Simulation summary

monoclinic HfO2, defect pair of a nitrogen-on-oxygen substitution and a silicon-on-hafnium substitution, charge +2, spin 1/2, on the O site with 3 Hf at a mean 2.08 Å, about C1 symmetry, nucleus: O with 1 N at 1.36 Å and 2 Hf at 2.07 to 2.18 Å, 1.36 Å from the atom with the most spin | HSE06 | isotropic ¹⁷O hyperfine coupling a: -19.1 MHz | axial ¹⁷O hyperfine coupling b (A∥ = a + 2b): -31.6 MHz | quadrupole coupling eQVzz/h of ¹⁷O: -11.0 MHz | field-gradient asymmetry η: 0.13 | net spin on the atom (in its Voronoi cell): 0.172 electrons | net s spin on the atom (in its PAW sphere): 0.003 electrons
low quartz (SiO2), defect pair of a phosphorus-on-silicon substitution and hydrogen at an interstitial site, spin-1/2 center with charge +1 and roughly C1 symmetry | HSE06 (remark: this charge is never the stable one) | net spin on all the H atoms: 0.00 electrons | net spin on all the O atoms: 0.39 electrons | net spin on all the P atoms: 0.60 electrons | net spin on all the Si atoms: 0.01 electrons
gas-phase dissociative electron attachment e⁻ + Ga(vinyl) → Ga + C2H3⁻ | CCSD(T)//ωB97X-D3(BJ) (remark: not checked against measurements) | thermochemical threshold energy at 0 K: 2.38 eV
Al(111) surface carrying 7.3 adsorbed nitrogen atoms per nm², with no termination before adsorption, reaction NH3(g) → N(surface) + 3/2 H2(g), periodic surface cell, 0.83 nm² in area | r2SCAN+rVV10 (remark: this method missed its lab check; a rebuilt layer, which a real surface needn't reach) | mean reaction energy (from zero up to this coverage): -0.79 eV
(CH3)3CNH2 adsorbed on the N/Ti-terminated TiN(100) surface | RPBE//rev-vdW-DF2 (remark: the same calculation in rev-vdW-DF2 missed its lab check) | adsorption energy (negative if bound): -0.10 eV | formation energy (against CH4(g), NH3(g) and H2(g)): 3.23 eV
diamond-cubic Ge (Fd-3m), Br migration by the interstitial mechanism, path: the lowest for long-range travel, charge +1 | r2SCAN | migration barrier: 1.51 eV
reaction OH* → H* + O* on Ni/Si-terminated NiSi(010) (axes b < a < c) | harmonic transition-state theory on rev-vdW-DF2 (remark: this method missed its lab check on barriers) | log10 of the forward rate constant in s⁻¹ (200 °C): 3.5 | log10 of the forward rate constant in s⁻¹ (300 °C): 5.1 | log10 of the forward rate constant in s⁻¹ (400 °C): 6.2 | log10 of the backward rate constant in s⁻¹ (300 °C, per site at unit coverages): 0.8
4-layer stack of InSe in AbbA BccB CaaC AbbA stacking, sites labeled bottom to top, uppercase for anions, carriers induced equally by top and bottom gates, Fermi-Dirac occupations at 300 K, frozen geometry | rev-vdW-DF2 with spin-orbit coupling (remark: not checked against measurements) | share of the carriers on layer 3 from the bottom with 1×10¹³ holes per cm²: 0.33 | share of the carriers on layer 4 from the bottom with 1×10¹³ holes per cm²: 0.18 | share of the carriers on layer 1 from the bottom with 0.3×10¹³ holes per cm²: 0.16 | share of the carriers on layer 2 from the bottom with 0.3×10¹³ holes per cm²: 0.33 | share of the carriers on layer 3 from the bottom with 0.3×10¹³ holes per cm²: 0.34 | share of the carriers on layer 4 from the bottom with 0.3×10¹³ holes per cm²: 0.17
thermal ALD of RhSi on Si-terminated MnP-type RhSi(011) (axes b < a < c) from Rh(CH2CHCH2)3, then SiH2Cl2, doses: 10 Pa for 2 s then 100 Pa for 10 s, with 5 s purges | a mean-field microkinetic model on RPBE//rev-vdW-DF2 (worse than guessing on published processes) (remark: this model missed its lab check; growth from the precursor alone may be false; the precursor already loosens a ligand as it lands; the model has no sink for the precursor's carbon, so any that stays limits growth; some by-products' volatility is assumed; no growth of RhSi, with solid C favoured; that may be false, as this functional puts deposition too far uphill; not yet steady; deposition starts late, within 200 more cycles) | net Rh growth per cycle (300 °C): 0.051 atoms/nm² | net Si growth per cycle (300 °C): 0.020 atoms/nm²
Ca monovacancy on I4/mmm Al4Ca(001) with Ca termination, most stable termination, unreconstructed | RPBE (remark: not checked against measurements; uses lower magnetic states in which it wasn't relaxed; this ideal face wouldn't be stable in equilibrium) | effective formation energy (against the bulk, stoichiometric crystal at 300 °C): -0.15 eV
MoF6 adsorbed on the hydroxylated α-Al2O3 (0001) surface (15.3 bridging OH nm⁻²), molecular adsorption, coverage 0.73 nm⁻² | RPA@PBEsol//r2SCAN+rVV10 (remark: not checked against measurements; a bond of the surface opens) | adsorption energy (negative if bound): -0.40 eV
amorphous In-Ga oxide (In:Ga = 3:1), O atom (neighbours Ga at 1.86 Å (which has 4 O), Ga at 1.90 Å (4 O), In at 2.14 Å (6 O)), defect-free, quenched sample 1 | r2SCAN (remark: not checked against measurements; a learned potential made the glass) | initial-state O 1s binding-energy shift (relative to its element's mean in the defect-free film): 0.18 eV
amorphous Si3N4, surface groups: 4.3 NH2/nm² + 4.3 NH/nm², reaction Ru(C6H6)(chd) → Ru(C6H6)* + chd (Ru(C6H6)(chd) = (benzene)(1,3-cyclohexadiene)ruthenium) at a full inhibitor layer of acetic acid (bound by AcOH + NH2* → C2H3O2* + NH3; 4.3 per nm²), less one molecule per cell,, 10 Pa gas pressure, 1.16 nm² cell | transition-state theory on r2SCAN+rVV10 (remark: not checked against measurements; from a constrained structure, not a true saddle; its edge-sharing tetrahedra may be unusually reactive; one patch of a glass that a learned potential made; the constraint may raise the top; the slab has a lower form; with estimated vibrations) | log10 of the net rate per site in s⁻¹, ignoring competing reactions (150 °C): -32.6 | log10 of the net rate per site in s⁻¹, ignoring competing reactions (250 °C): -26.5 | log10 of the net rate per site in s⁻¹, ignoring competing reactions (350 °C): -22.4
amorphous In-Ga-Zn oxide (In:Ga:Zn = 1:3:6), O atom (bonded to 1 In and 3 Zn; 3.27 Å from the defect) at an O vacancy holding one H (charge -1; as H on metal; the missing O was bonded to 2 Ga and 2 Zn; nearest metals Ga at 1.3 Å, Zn at 1.8 Å, Zn at 2.0 Å, Zn at 3.1 Å and Ga at 3.6 Å) | HSE06 on r2SCAN geometries (remark: such values missed their lab check; a learned potential made the glass; metals trap two of the electrons, and in HSE06 such forms are almost never as stable as charge +1; includes a lasting rearrangement of the glass) | quadrupole coupling C_Q of ¹⁷O: -2.16 MHz
amorphous In-Zn oxide (In:Zn = 1:1), In atom (with a share of the trapped electrons; neighbours O at 2.08, 2.15, 2.26 and 2.31 Å; nearest metal In at 2.87 Å; 2.76 Å from the defect) at interstitial H (charge -1; as a hydroxyl; nearest metals Zn at 2.5 Å, Zn at 2.6 Å, Zn at 2.7 Å, In at 2.8 Å and Zn at 3.0 Å) | r2SCAN (remark: such values missed their lab check, which had only other elements; a learned potential made the glass; it may ionize in a larger cell; metals trap two of the electrons, and in HSE06 such forms are almost never as stable as charge +1; includes a lasting rearrangement of the glass) | quadrupole coupling C_Q of ¹¹⁵In: 175 MHz | field-gradient asymmetry η: 0.61
(0001) face of wurtzite-structure ZnO after hydroxylation, carrying 5.6 OH bridges per nm², surface Zn atom (bonded to 4 O; 1.3 Å below the adsorbate-free surface's top heavy atom; one of 3 alike) beside reacted GaMe3 (split into C2H6Ga (on O) and CH3 (on Zn)), surface concentration Γ = 0.92 nm⁻² | HSE06 ΔSCF on r2SCAN+rVV10 geometries (remark: its lab check passed, but had no case like this; the slab has an unscreened polarization field; the slab's own field lowers the top's lines by roughly 0.2 eV against the substrate's; other products may be lower) | core-level Zn 2p3/2 binding-energy shift (relative to the substrate's own line): 0.70 eV
Si-I, defect pair of carbon at an interstitial site and oxygen at an interstitial site, charge +1, spin 1/2, about Cs symmetry, nucleus: Si with 4 Si at 2.33 to 2.36 Å, 3.16 Å from the atom with the most spin, mean of 2 alike | r2SCAN on HSE06 geometries (remark: sensitive to the k-mesh) | net spin on the atom (in its Voronoi cell): 0.038 electrons
low-density amorphous structure of InGaZnO4 at 5.53 grams per cubic centimetre, O atom (bonded to 1 In and 2 Ga at 1.88 to 2.11 Å), melt-quench model no. 3, without defects | HSE06 on r2SCAN geometries (remark: such values missed their lab check; a learned potential made the glass) | quadrupole coupling C_Q of ¹⁷O: 6.32 MHz
Si3Ge (P-4m2) with P on 6.25% of the Ge sites (7.5×10²⁰ cm⁻³), ordered alloy, periodic array of neutral dopants, at the undoped r2SCAN lattice, site symmetry -42m | r2SCAN (remark: not checked against measurements) | mean nearest-neighbor distance of P: 2.351 Å | displacement of P from the lattice site: 0.00 Å | mean nearest-neighbor distance of the replaced atom in the undoped host: 2.396 Å
gaseous SiH(SiH3)2, name: hydridobis(silyl)silicon | r2SCAN-D4//ωB97X-D3(BJ) | adiabatic ionization energy: 7.57 eV
gaseous LaCl(NEtMe), name: chloro(ethylmethylamido)lanthanum | ωB97M-V//ωB97X-D3(BJ) (remark: not checked against measurements) | adiabatic electron affinity: 0.92 eV
the gas-phase reaction Hf(MeCp)Me3 → Hf(MeCp)Me2 + Me | ωB97M-V//PBE0-D3(BJ) (remark: not checked against measurements) | bond dissociation enthalpy at 298 K: 332.5 kJ/mol | Gibbs energy of reaction at 298 K and 1 bar: 283 kJ/mol | Gibbs energy of reaction at 500 K and 1 bar: 250 kJ/mol | Gibbs energy of reaction at 700 K and 1 bar: 218 kJ/mol
gas-phase reaction Lu(OiPr)3 → Lu(OiPr)2 + OiPr | PBE0-D3(BJ) (remark: not checked against measurements) | bond dissociation enthalpy at 298 K: 426.7 kJ/mol | reaction entropy at 298 K and 1 bar: 159 J/(mol K)
the gas-phase dissociation SiH2(nPr)⁻ → SiH2⁻ + nPr | ωB97M-V//ωB97X-D3(BJ) (remark: not checked against measurements) | dissociation energy at 0 K: 2.82 eV